Simulation summary

compound  case  method  remark  initial-state Mg 2p binding-energy shift from the perfect crystal (mean over 2 atoms 2.7 Å from the defect's centre, the lower in value of 2 sorts there) [eV]  initial-state Mg 2p binding-energy shift from the perfect crystal (one atom 2.7 Å from the defect's centre, the higher in value of 2 sorts there) [eV]  initial-state Mg 2p binding-energy shift from the perfect crystal (one atom 2.8 Å from the defect's centre) [eV]  initial-state Mg 2p binding-energy shift from the perfect crystal (mean over 2 atoms 3.3 Å from the defect's centre) [eV]  initial-state Mg 2p binding-energy shift from the perfect crystal (one atom 3.4 Å from the defect's centre) [eV]  initial-state Mg 2p binding-energy shift from the perfect crystal (one atom 3.8 Å from the defect's centre) [eV]
periclase (MgO)  lithium–hydrogen complex (Li<sub>Mg</sub>–H<sub>i</sub>), charge 0  r2SCAN  such values missed their lab check, which had only other elements; the frozen core may make Mg's shifts 10 to 20% too large  0.20  0.28  0.20  -0.06  -0.07  0.32